First-principles data

| Formula | Symmetry | System | Functional | Remark | Result |
|---|---|---|---|---|---|
| amorphous phase of Mo72Si18N10 | - | generated by the melt-quench method, ionic motion neglected | LDA + Kubo-Greenwood on PBEsol geometries | the same calculation in r2SCAN missed its lab check on glasses; quenched so fast that a real film may be bonded otherwise; a learned potential made the glass | residual electrical resistivity ρ_res 136 μΩ-cm |
| copper substituted for tantalum at the (10-12) twin boundary in WC-structured TaN | - | one solute per 0.69 nm² of boundary area | DFT-PBEsol | not checked against measurements | change in Griffith work of interfacial separation per solute atom (Rice-Wang, negative if embrittling), solute kept at the site where cleavage finds it 0.50 eV |
| Bi at an Cu site in a-Cu50Ta50 | - | unweighted average over sites | PBEsol on r2SCAN geometries | the same calculation in r2SCAN missed its lab check; a learned potential made the glass; only 1 site gave a value; sites were chosen for an easy hop of the host's atom | difference in vacancy-mediated diffusion activation energy from Cu self-diffusion, taken as barrier difference less vacancy binding energy -0.36 eV |
| intermediate in the aqueous oxidation of the Si-Si bond of SiH(OH)-Si on an edge of a ten-atom cage cut from silicon and capped with H, as on a (100) face (a cluster model of silicon) by H2O2 with F⁻ | - | 3 further explicit waters, etchant at 1 mol/L, its parts already together, multistep oxidation; at this point: adduct | ωB97M-V/SMD//B3LYP-D4 | - | Wiberg bond index (WBI) for the Si-Si bond to the departing group 0.86; IAO net charge q(Si) of the central atom 0.86 e; q_IAO(leaving Si) -0.03 e |
| a-InGaZnO (In:Ga:Zn = 10:1:1) | - | Ga atom (neighbours O at 1.87, 1.91 and 1.93 Å; H at 1.55 Å; nearest metal In at 3.04 Å; 1.55 Å from the defect) at an O vacancy holding one H (charge -1; as H on metal; the missing O was bonded to 2 In and 1 Ga; nearest metals In at 1.6 Å, In at 2.1 Å, Ga at 2.4 Å, Zn at 3.6 Å and In at 3.9 Å) | DFT (r2SCAN) | such values missed their lab check; a learned potential made the glass; it may ionize in a larger cell; metals trap two of the electrons, and in HSE06 such forms are almost never as stable as charge +1 | gallium-71 quadrupolar coupling C_Q 41.1 MHz; electric field gradient asymmetry parameter 0.55 |
| rock salt Al0.75Sc0.25N with C on 4.17% of the anion sites and O on 4.17% of the anion sites | - | σ = 0, single SQS configuration, Al36Sc12C2N44O2 | r2SCAN+rVV10 | this method missed its lab check | relative energy (wurtzite phase = 0) 175.3 meV per formula unit |
| α-Al2O3(0001) (hydroxylated, bridging OH: 15.3 nm⁻²) | - | band of the O-H stretch of hydrogen-bonded OH bonded to two Al (the highest in wavenumber of 4 such; one mode per cell) at the reacting site after the step O-H* + (O)2HfCl2* → (O)3HfCl* + HCl (earlier: HfCl4 binds at O-H and loses Cl as HCl, then the grafted group loses Cl as HCl to another O-H), A_cell = 1.4 nm² | rev-vdW-DF2 | not checked against measurements; the product may have lower forms | IR intensity per cell with the field normal to the surface 1.8 km/mol |
| rutile GeO2 | P42/mnm | interstitial H atom, [defect] = 1×10²⁰ cm⁻³, q = +1, ignoring scattering from mobile carriers | PBEsol (partly with r2SCAN force constants) + T-matrix and Boltzmann transport | the same calculation in r2SCAN missed its lab check on dopants that give free carriers; the defect's scattering is probably a little low | mean phonon relaxation rate due to defect scattering at 1.5 THz 0.17 ns⁻¹; mean phonon relaxation rate due to defect scattering at 2 THz 0.47 ns⁻¹; mean phonon relaxation rate due to defect scattering at 3 THz 2.4 ns⁻¹; mean phonon relaxation rate due to defect scattering at 4 THz 11 ns⁻¹; mean phonon relaxation rate due to defect scattering at 6 THz 32 ns⁻¹; mean phonon relaxation rate due to defect scattering at 8 THz 30 ns⁻¹ |
| a-In-Zn-O (cation ratio In:Zn = 2:1) | - | O atom (bonded to 3 In; 3.84 Å from the defect) at interstitial H (charge -1; as H on metal; nearest metals Zn at 1.7 Å, In at 1.9 Å, In at 2.7 Å, In at 3.1 Å and In at 3.2 Å) | HSE06 on r2SCAN geometries | such values missed their lab check; a learned potential made the glass; usually not the lowest form at this charge | ¹⁷O quadrupole coupling C_Q (eQV_zz/h) 5.37 MHz |
| reaction Ni(CH3CH(CH2)CH3)Cl* → Ni(CH3C(CH2)CH3)Cl* + H* on Al-terminated NiAl(100) | - | - | harmonic transition-state theory on rev-vdW-DF2 | this method missed its lab check on barriers; the barrier may be too low, as DFT didn't follow the whole path | 200 °C forward rate constant, log10(k/s⁻¹) 10.1; 300 °C forward rate constant, log10(k/s⁻¹) 10.6; 400 °C forward rate constant, log10(k/s⁻¹) 11.0 |
| polar Pca2₁ ZrO2 containing Zn on 3.12% of cation sites together with compensating O-site vacancies on 1.56% of O sites | - | ε = +2% (biaxial), (001) film, Zr31ZnO63 SQS supercell, uniform P reversal along the tetragonal-mediated path | r2SCAN+rVV10 | the tetragonal structure is no minimum here, so the path may pass by others | V_TS per cation 34.91 Å³; calculated band gap E_g (at the transition state) 4.3 eV |
| Si on Ga's site with added H near the interface of Si3N4 on the polar faces of Al0.25Ga0.75N | - | within Al0.25Ga0.75N at 3.2 Å from interface 1, formed by Si3N4 and the metal-polar (0001) surface of Al0.25Ga0.75N | DFT (r2SCAN) | one site in one model; the passivant doesn't stay bonded at the defect; not checked against measurements | binding energy of H in the p-type limit (E_F at the Al0.25Ga0.75N VBM, free-atom reference, positive if bound) 2.90 eV; energy gain on capture of a neutral H atom from vacuum (Fermi level at the centre of the Al0.25Ga0.75N gap, positive if exothermic) 1.45 eV |
| clean (110)-oriented tungsten surface | - | one impact of a neutral 50 eV Ar atom, 0 K slab, normal-incidence trajectory whose line lies 1.57 Å and 1.69 Å from two W atoms at the top | RPBE molecular dynamics | not checked against measurements; one trajectory, not a mean | largest depth attained by Ar along the inward normal from the uppermost host atom (negative above it) 0.84 angstrom; peak recoil energy among slab atoms 14.03 eV |
| a-In-Ga-O (cation ratio In:Ga = 1:5) | - | Ga atom (bonded to 4 O; to 5 O without the defect; 3.80 Å from the defect) at an O vacancy holding one H (charge +1; as H on metal; the missing O was bonded to 1 In and 2 Ga; nearest metals Ga at 1.8 Å, In at 2.3 Å, Ga at 3.0 Å, Ga at 3.6 Å and Ga at 3.7 Å) | LAK on r2SCAN geometries | such values missed their lab check; a learned potential made the glass; includes a lasting rearrangement of the glass | gallium-71 quadrupolar coupling C_Q -15.2 MHz |
| monoclinic HfO2 | P21/c | Lu on Hf's site next to interstitial Li, charge 0, atom: Lu with 7 O at 2.20 to 2.31 Å and 1 Li at 2.59 Å, part of the defect | DFT (r2SCAN) | - | net Bader charge on Lu in the ground state 2.18 e |
| a bilayer of GaSe-type GaInSe2 (Se-Ga-In-Se from the bottom) on ZrSe2 in AbC AbbA stacking | - | sites lettered from the bottom, anions in capitals, strained to a common lattice | rev-vdW-DF2 | not checked against measurements | E_v vs. top-surface vacuum level -6.095 eV; CB edge position vs. top vacuum level -5.525 eV |